DFT results

Compound	Symmetry	Case	Theory	Remark	Result
tetragonal LaAu5F8	No. 119	using the LaAg5F8 cell parameters	r2SCAN	without LO-TO splitting	highest Γ-point phonon frequency 440 1/cm
β-SrGeP2O8	-	-	r2SCAN	-	lowest zone-centre optic mode frequency (negative when imaginary) 58.49 1/cm; mean electronic dielectric constant ε_∞ 2.803; long-wavelength refractive index n_∞ averaged over polarisation directions 1.674
tetragonal Na2Bi2O2SSe	No. 99	+1.5% uniaxial strain parallel to [001]	PBEsol	-	strain-induced change in total energy 0.953 meV per atom; longitudinal stress in uniaxial tension (+) or compression (−) 1.092 GPa
orthorhombic V2Al	No. 63	-	HSE06	-	atomic volume 13.7 Å3/atom